* 4H-SiC, magnesium-for-silicon substitution adjacent to a gallium-for-silicon substitution, 4H polytype, charge 0, spin 3/2, on the hexagonal site of Si and the quasi-cubic site of Si, about Cs symmetry, nucleus: Mg with 4 C at 2.08 to 2.17 Å, part of the defect, 2.08 Å from the atom with the most spin: DD-PBE0 on HSE06 geometries (remark: the isotropic part lacks core polarization) isotropic hyperfine constant a(²⁵Mg) 6.96 MHz, b(²⁵Mg) = (A∥ − a)/2 0.47 MHz
* the reaction SiH2Cl2* → SiH2Cl* + Cl* on Ni-terminated δ-Ni2Si(100) (axes b < a < c) precovered with 22.9 Ni per nm², 1.05 nm² cell: optB88-vdW//rev-vdW-DF2 (remark: not checked against measurements; an adsorbed state may be short-lived; it may split as it lands) Δ_rE for separately adsorbed species -2.01 eV
* product complex for the gas-phase protonolysis reaction RuHCl(CO)3 + H2 → RuH2(CO)3 + HCl, spin multiplicity 1: PBE0-D3(BJ)//ωB97X-D3(BJ) (remark: not checked against measurements) enthalpy at 298 K with respect to the infinitely separated reactants 30.1 kJ mol⁻¹
* surface step Pt(CH2CHCH2)* + O* → Pt* + CH2CH(CH2)O* on the Pt(111) surface: harmonic transition-state theory on optB88-vdW//rev-vdW-DF2 (remark: the same calculation in rev-vdW-DF2 missed its lab check on barriers; the saddle has no imaginary mode on a rigid slab; the saddle is only one stage's, and another may be higher; the barrier may be too low, as DFT didn't follow the whole path; DFT didn't follow the whole path) log10 of the site-normalized forward rate constant in s⁻¹ at unit coverages, 200 °C -11.3, log10 of the site-normalized forward rate constant in s⁻¹ at unit coverages, 300 °C -7.3, log10 of the site-normalized forward rate constant in s⁻¹ at unit coverages, 400 °C -4.4, log10 of the reverse rate coefficient in s⁻¹ per surface site at 300 °C, for unit coverages of the reacting species -1.1
* ruthenium interstitial in amorphous Sc2O3, total charge +4, E_F halfway between the band edges, sample mean over cells with the metal at each cell's lowest-energy site: r2SCAN (remark: not checked against measurements; a learned potential made the glass) solution energy with bulk ruthenium as the reference state 3.76 eV, insertion energy relative to an isolated Ru atom -2.51 eV
* rutile SnO2(110) bearing terminal and bridging OH at 4.7 and 4.7 nm⁻² respectively, C atom (in CH3In; bonded to 3 H and In) of the adsorbed product of the step O-H* + O-InMe2* → (O)2InMe* + CH4 (earlier: InMe3 binds at O-H and loses Me as CH4), surface concentration Γ = 0.78 nm⁻²: r²SCAN ΔSCF on r²SCAN+rVV10 geometries (remark: its lab check passed, but had no case like this; the product may have lower forms) BE(C 1s) relative to E_vac of the surface prior to adsorption (single-line experimental calibration) 289.31 eV
* reaction of SiF3-OPO(OH)2 (phosphosilicate glass model cluster) with HF2⁻ in water to break the Si–O bond, associative attack at 1 molar etchant, with 3 more water molecules included explicitly: ωB97M-V/SMD//B3LYP-D4 (remark: this method missed its lab check) relative Gibbs energy of the pre-reactive complex (25 °C, separated reactants as zero) -22.2 kJ mol⁻¹
* SiH3N(CH3)2 + HBr → SiH2BrN(CH3)2 + H2 (gas-phase protonolysis): r²SCAN-D4//ωB97X-D3(BJ) heat of reaction ΔH at 298 K -103.7 kJ mol⁻¹
* surface reaction AlH(CH3)2(ads) → AlH(CH3)(ads) + CH3(ads) on Al/Rh-terminated RhAl(110) with preadsorbed Rh at a coverage of 15.8 nm⁻², 1.01 nm² surface supercell: rev-vdW-DF2 (remark: this method missed its lab check on clean surfaces' barriers; a bond is so stretched that an adsorbate may be little more than its pieces; a pose with a barely broken bond is lower; an adsorbed state may be short-lived; it may split as it lands; the barrier may be far too high, as the top wasn't joined to the reactant; no saddle, as the path falls straight to the products) top of the proposed energy profile, referenced to the adsorbed reactant 0.27 eV
* Nb in place of one Ir atom 0.6 Å below the Si-terminated IrSi(011) surface, axes b < a < c: rev-vdW-DF2 vertical position of Nb above the clean surface's outermost atoms -0.12 Å, distance of Nb from the ideal lattice position 0.48 Å, nearest Nb–Si separation 2.51 Å, nearest Nb–Ir separation 2.62 Å, partial charge on Nb from Bader analysis 1.02 e, max. host atom displacement 0.26 Å
* reaction 2 Co(CO)3(NO)(g) + SiHCl3(g) + 3 H2(g) → Co2Si(s) + 6 CO(g) + N2(g) + 3 HCl(g) + 2 H2O(g): ωB97M(2) with measured sublimation enthalpies and rev-vdW-DF2's formation energy of the solid (remark: the same calculation in ωB97M-V missed its lab check) enthalpy of reaction at 298 K 2.55 eV
* SiH2(GeH3)-H + H2O2 + HCl in water, oxidation at the Si-H bond (cluster model of SiGe), one-step oxidation mechanism, with 3 additional explicit waters, etchant as a preformed complex at 1 M: ωB97M-V/SMD//B3LYP-D4 (remark: this method missed its lab check; probably too high, as this functional overestimates saddles with a long O-O bond) gas-phase electronic energy component of the Gibbs free energy of activation at 25 °C 80.5 kJ mol⁻¹, continuum solvation component of the Gibbs free energy barrier at 25 °C 27.3 kJ mol⁻¹, zero-point correction to the Gibbs free energy barrier at 25 °C -8.1 kJ mol⁻¹, thermal enthalpy contribution to ΔG‡ at 25 °C 3.3 kJ mol⁻¹, entropic barrier −TΔS‡ at 25 °C 40.5 kJ mol⁻¹
* dried amorphous SiO2, with strained, exposed Si and 1.4 free OH per nm², reaction O-H* + InMe3 → O-InMe2* + CH4 (first ligand exchange), 1.45 nm² surface cell: HSE06-D3(BJ)//r²SCAN+rVV10 with a ωB97M-V cluster correction (remark: r2SCAN+rVV10 missed its lab check on barriers; one patch of a glass that a learned potential made) energy of the transition state with respect to the infinitely separated reactants -0.28 eV, reverse barrier from the adsorbed products 1.59 eV
* Cl diffusion along the Σ9 (221)[1-10] symmetric tilt grain boundary in bcc Mo: PBEsol (remark: the same calculation in r2SCAN missed its lab check) Q ∥ [1-10] (incl. any defect formation) 1.86 eV, Q ∥ [11-4] (incl. any defect formation) 2.06 eV, activation energy difference relative to bulk diffusion, along the easiest direction -1.30 eV, activation energy in the easiest direction minus the bulk value, plus the segregation energy -3.37 eV
* Sn–N hydrolysis step in wet etching of surface-oxidized tin nitride by aqueous acid (H3O⁺ on the Sn(OH)3-NHSn(OH)3 cluster), 3 extra explicit H2O, [etchant] = 1 M, hydrolysis pathway: r²SCAN-D4/SMD//B3LYP-D4 (remark: this method missed its lab check; the change with temperature is unreliable; rough, as its top isn't a saddle; the metal has fewer neighbors than in many solids, so may react far more easily than its film; the metal may hold too few waters; ωB97M-V's barriers on metals are below measured ones; forms with a further bridge, which can be much lower, were left out) base-10 logarithm of the per-bond Eyring rate in s⁻¹ at 80 °C and an etchant concentration of 1 mol L⁻¹ 2.8, base-10 logarithm of the per-bond Eyring rate in s⁻¹ at 160 °C and an etchant concentration of 1 mol L⁻¹ 4.5
* F-43m CdTe containing 4.5×10²⁰ cm⁻³ of N_Te defects (3.12% of Te sites), neutral dopants in a periodic supercell, lattice constants fixed at the undoped r2SCAN+rVV10 values, without SOC: LAK on r²SCAN geometries (remark: not checked against measurements) depth of the Fermi level below the VBM 0.110 eV, depth of E_F below the CB edge 1.282 eV
* polar orthorhombic (Pca21) HfO2 with uncompensated vacancies on 3.12% of the O sites, (111) film at 0% biaxial strain, Hf32O62 cell, uniform polarization reversal with oxygen crossing the cation planes, through Pbcm: PBEsol (remark: the same calculation in r2SCAN+rVV10 missed its lab check; real films switch at far lower fields) ideal coercive field from the steepest point of the switching energy profile, forward 16.9 MV/cm, backward intrinsic coercive field (maximum-slope estimate from the switching path) 16.9 MV/cm
* aqueous oxidation of the Ge-H bond of Ge(GeH3)3-H (a cluster model of germanium) by peracetic acid with HF, one-step oxidation mechanism, with 3 additional explicit waters, etchant as a preformed complex at 1 M: LC-ωPBE-D3(BJ)/SMD//B3LYP-D4 (remark: this method missed its lab check; B3LYP-D4 and ωB97M-V disagree, so the saddle may be misplaced; ωB97M-V's barriers for Ge and SiGe are far above those from measured etch rates) Δ‡G at 25 °C (greatest increase from the reactants or any preceding local minimum) 131.6 kJ mol⁻¹, log10 of the pseudo-first-order Eyring rate constant per bond in s⁻¹ at 25 °C and 1 mol/L preassociated etchant -10.3
* an adlayer of atomic P on Al/Ru-terminated RuAl(110), 1.01 nm² cell: r²SCAN+rVV10//rev-vdW-DF2 (remark: not checked against measurements; the slab's lower magnetic state isn't used) E_f per adsorbate at 1.0 nm⁻² (average, referenced to PH3(g) and H2(g)) -2.21 eV, E_f per adsorbate at 3.9 nm⁻² (average, referenced to PH3(g) and H2(g)) -2.22 eV, E_f per adsorbate at 5.9 nm⁻² (average, referenced to PH3(g) and H2(g)) -1.84 eV, E_f per adsorbate at 7.9 nm⁻² (average, referenced to PH3(g) and H2(g)) -1.62 eV, E_f per adsorbate at 9.9 nm⁻² (average, referenced to PH3(g) and H2(g)) -1.48 eV, E_f per adsorbate at 11.8 nm⁻² (average, referenced to PH3(g) and H2(g)) -1.31 eV
* FeCl2(10-14) slab, reaction FeI* + Cl* + HI(g) → FeI2* + HCl(g) at a top Fe atom (originally bonded to 5 Cl), surface unit cell of 1.50 nm²: RPBE//r²SCAN+rVV10 (remark: not checked against measurements; its electronic state is in doubt) ligand-uptake reaction energy -0.07 eV
* AbbA BccB-to-AbbA CaaC sliding path of the S-Ga-Ga-Se-Se-Ga-Ga-S (bottom to top) Ga2SSe bilayer of GaSe-type layers, stacking sequence read from the bottom up, capital letters denote anions: LDA (remark: not checked against measurements) 2D elastic stiffness constant C11 of the monolayer 86.5 N/m, 2D elastic stiffness constant C12 of the monolayer 20.5 N/m
* an extra Ar atom in amorphous Ti35Si22N43, mean over cells, most stable site half filled in equilibrium with ideal Ar gas: r2SCAN (remark: not checked against measurements; a most stable site has a host atom moved to another place, and a lower one may have been missed; a learned potential made the glass) common logarithm of the gas pressure p (bar) at 25 °C 44.5, common logarithm of the gas pressure p (bar) at 100 °C 36.9, common logarithm of the gas pressure p (bar) at 400 °C 23.2
* diamond (C), substitutional titanium, q = -1, 1 unpaired spin, defect density 1e20 cm⁻³, without phonon-carrier scattering: r²SCAN + T-matrix and Boltzmann transport (remark: this method missed its lab check on dopants that give free carriers; leaves out scattering by the defect's spin or reorientation; rough, as its electronic state depends on the k-points) mode-averaged phonon-defect scattering rate at ν = 4 THz 7.5 ns⁻¹, mode-averaged phonon-defect scattering rate at ν = 6 THz 340 ns⁻¹, mode-averaged phonon-defect scattering rate at ν = 8 THz 65 ns⁻¹, mode-averaged phonon-defect scattering rate at ν = 12 THz 110 ns⁻¹, mode-averaged phonon-defect scattering rate at ν = 16 THz 210 ns⁻¹, mode-averaged phonon-defect scattering rate at ν = 24 THz 120 ns⁻¹
* GaSb(110) clean surface, reaction Ga(C2H5)3(g) → Ga(C2H5)2* + C2H5* (dissociative adsorption; Ga(C2H5)2 goes to the Sb atom and C2H5 to the Ga atom) at two bonded surface atoms (bare Ga and bare Sb), surface cell area 1.58 nm²: HSE06-D3(BJ)//r²SCAN+rVV10 (remark: not checked against measurements) precursor-state adsorption energy before reaction (negative = bound) -1.40 eV, energy change on going from the separated reactants to the product -1.77 eV
* In-Ga-Zn oxide (amorphous, 2:1:2 metal atomic ratio), Ga atom (bonded to 4 O; to 5 O without the defect; 2.03 Å from the defect) at an O vacancy (charge +2; the missing O was bonded to 2 In and 1 Ga; nearest metals Ga at 2.0 Å, In at 2.2 Å, In at 2.5 Å, Ga at 3.3 Å and Zn at 3.6 Å): LAK on r²SCAN geometries (remark: such values missed their lab check; a learned potential made the glass; includes a lasting rearrangement of the glass) nuclear quadrupole coupling constant C_Q of ⁷¹Ga 18.9 MHz
* nitrogen substituting for oxygen together with added hydrogen near the amorphous HfO2/amorphous In3GaZn2O8 interface, 0.5 Å into the a-In3GaZn2O8 from interface 1: HSE06 (remark: one site in one model; includes a wider rearrangement of the stack; the passivant doesn't stay bonded at the defect; not checked against measurements) binding energy of H relative to interstitial H at 6.3 Å into the amorphous In3GaZn2O8, positive for bound, E_F at the a-In3GaZn2O8 VBM -0.55 eV, binding energy (positive if bound) relative to interstitial H 6.3 Å into the amorphous In3GaZn2O8, Fermi level at mid-gap of amorphous In3GaZn2O8 -0.55 eV
* aqueous cleavage of the Si-Cl bond of Si(SiH3)3-Cl (a cluster model of silicon after a halogen's etch) by HO2⁻ (keeping its O-O bond), associative attack at 1 molar etchant, with 3 more water molecules included explicitly: PBE0-D3(BJ)/SMD//B3LYP-D4 (remark: this method missed its lab check; no saddle was found, so a constrained structure stands in for it) free energy of the Si–O bond-forming transition state TS1 relative to the isolated reactants at 25 °C 24.1 kJ mol⁻¹
* amorphous Ga2O3, O atom (bonded to 3 Ga; 3.97 Å from the defect) at an O vacancy holding one H (charge +1; as H on metal; the missing O was bonded to 3 Ga; nearest metals Ga at 1.7 Å, Ga at 1.9 Å, Ga at 2.3 Å, Ga at 3.0 Å and Ga at 3.7 Å): r2SCAN (remark: such values missed their lab check; a learned potential made the glass) NQCC C_Q for ¹⁷O 5.50 MHz, asymmetry η_Q of the quadrupole coupling tensor 0.27
* AlN (wurtzite), B content 8.33% and Gd content 8.33% of cation sites, stress-free, single Al40B4Gd4N48 special quasirandom structure, collective polarization reversal through the hexagonal-BN-like intermediate: r²SCAN+rVV10 (remark: not checked against measurements) activation barrier for ferroelectric switching 288.7 meV per formula unit, ΔE between final and initial polarization states, E_final − E_initial, with dopants kept on their original sites -6.9 meV per formula unit
* [TeO2(C2H4NO2)(OH)3]²⁻ in aqueous solution, octahedral, singlet, ligand bound by 1 amine N; ligand, in any protonation state: glycinate: B3LYP-D4/C-PCM with no outer waters maximum harmonic vibrational wavenumber 3755 cm⁻¹
* hexagonal Ti2AlC (P6_3/mmc, No. 194), F trapped at a vacancy of Al: r²SCAN+rVV10 on rescaled r²SCAN geometries (remark: not checked against measurements) log10 of the vacancy concentration per host atom required to trap 50% of the F at 100 °C -24.6, log10 of the vacancy concentration per host atom required to trap 50% of the F at 400 °C -13.8, log10 of the vacancy concentration per host atom required to trap 50% of the F at 800 °C -8.8
* amorphous In-Zn mixed oxide with a molar In-to-Zn ratio of 1:3, O atom (neighbours Zn at 2.00 Å (which has 4 O), Zn at 2.00 Å (4 O), Zn at 2.09 Å (4 O), In at 2.16 Å (5 O); 3.21 Å from the defect) at an O vacancy (charge 0; the missing O was bonded to 2 In and 2 Zn; nearest metals In at 1.5 Å, In at 2.0 Å, Zn at 2.5 Å, Zn at 2.9 Å and Zn at 3.0 Å): HSE06 on r²SCAN geometries (remark: such values missed their lab check; a learned potential made the glass; includes a lasting rearrangement of the glass) NQCC C_Q for ¹⁷O 2.77 MHz, asymmetry η_Q of the quadrupole coupling tensor 0.15